Calculations on the (0001) surface of Pd3Ni in P63/mmc (4.4 Å film) with GGA-PBEsol yield a surface energy of 1.68 J/m^2.
With HISS, we obtain for a (10-10)-oriented surface of K5LiSb2 in R-3m (8.6 Å film) (remark: doubtful: it includes the strain energy of another functional's geometry) a surface energy of 0.35 J/m^2.
With r²SCAN, we obtain for a (010)-oriented surface of YNbO4 in P2/c (10.8 Å film) (remark: doubtful: it includes the strain energy of another functional's geometry) a surface energy of 1.48 J/m^2.
With r²SCAN+rVV10, we obtain for the (110) surface of Ti2CoZn in P4/mmm (8.5 Å film) a surface energy of 1.87 J/m^2.
Calculations on a (110)-oriented surface of MgRhNiIn in F-43m (8.8 Å film) with GGA-PBEsol yield a surface energy of 1.41 J/m^2.
With r²SCAN+SOC, we obtain for a (100)-oriented surface of SrScAs in I4/mmm (8.7 Å film) (remark: doubtful: it includes the strain energy of another functional's geometry) a surface energy of 0.84 J/m^2.
With LDA (VWN), we obtain for a (110)-oriented surface of CsPdBr3 in C2/c (19.0 Å film) (remark: doubtful: it includes the strain energy of another functional's geometry) a surface energy of 0.16 J/m^2.
Calculations on a (100)-oriented surface of CaAl2Te4 in I422 (16.0 Å film) with PET-MAD-S 1.6 (machine-learned potential) yield a surface energy of 0.13 J/m^2.
With SevenNet-l3i5 (machine-learned potential), we obtain for a (101)-oriented surface of BaInAlTe4 in P4/nbm (8.1 Å film) a surface energy of 0.35 J/m^2.
With HSE, we obtain for the (110) surface of AuGaTe3 in P-1 (13.3 Å film) (remark: doubtful: it includes the strain energy of another functional's geometry) a surface energy of 0.34 J/m^2.
With OFR2, we obtain for a (101)-oriented surface of CaZn in Pm-3m (10.2 Å film) (remark: doubtful: it includes the strain energy of another functional's geometry) a surface energy of 0.72 J/m^2.
With LDA, we obtain for a (10-10)-oriented surface of ScAg2InO4 in P-3m1 (11.2 Å film) (remark: doubtful: it includes the strain energy of another functional's geometry) a surface energy of 1.00 J/m^2.
Calculations on a (100)-oriented surface of TiRuAgAl in I-4m2 (7.5 Å film) with GGA-PBEsol yield a surface energy of 1.74 J/m^2.
Calculations on a (100)-oriented surface of Zr4RhGa in I422 (6.6 Å film) with r²SCAN+D3(BJ)+SOC (remark: doubtful: it includes the strain energy of another functional's geometry) yield a surface energy of 2.19 J/m^2.
Calculations on a (001)-oriented surface of RhPt2Pd8 in C2/m (5.9 Å film) with r²SCAN yield a surface energy of 2.00 J/m^2.
With optPBE-vdW, we obtain for a (010)-oriented surface of Ta11Nb in Cmmm (20.9 Å film) (remark: doubtful: it includes the strain energy of another functional's geometry) a surface energy of 2.46 J/m^2.